| Compound | Space group | System | Functional | Theoretical smallest direct gap [eV] |
|---|---|---|---|---|
| Zn<sub>3</sub>MgS<sub>3</sub>Se(11-20) surface | #156 | film thickness 7.8 Å | r2SCAN | 3.098 |